Simulation summary

According to DFT (r2SCAN), orthorhombic Ta₂CoAs (Amm2, #38) has a density of states at the Fermi level with spin-orbit coupling of 0.53 per eV per atom.
According to r2SCAN+U, orthorhombic Fe₃OF₅ (Cmmm, #65) has an elastic constant C44 of 24.1 GPa, an elastic constant C55 of 49.0 GPa and an elastic constant C66 of 18.4 GPa.
At the r2SCAN+rVV10 level, Ba2PtSb3 (Fmmm) shows an average volume per atom of 32.6 Å³/atom.
According to DFT (r2SCAN), orthorhombic PrIrGe₂ (Immm, #71) has a density of states at the Fermi level with spin-orbit coupling of 0.36 per eV per atom.
At the r2SCAN+rVV10 level, rhombohedral K₂AtBr (R-3m, #166) shows a Bader volume averaged over K sites of 22.8 Å³, a Bader volume averaged over At sites of 65.3 Å³ and a Bader volume averaged over Br sites of 50.0 Å³.
At the hybrid DFT (HSE06) level, trigonal RbSnAs (P3m1, #156) shows a calculated Eg (direct) of 0.74 eV, a calculated band gap including spin-orbit coupling of 0.68 eV and a calculated direct band gap with SOC of 0.71 eV.
At the DFT (r2SCAN) level, La2Nb2N3 (C2/m) shows a Nb–N nearest-neighbor distance of 2.10 angstrom and a La–N nearest-neighbor distance of 2.52 angstrom.
At the DFT (r2SCAN) level, hexagonal YMn₄B (P6/mmm, #191) shows a Mn–B nearest-neighbor distance of 2.14 angstrom, a distance between nearest manganese atoms of 2.60 angstrom and an Y–Mn nearest-neighbor distance of 3.04 angstrom.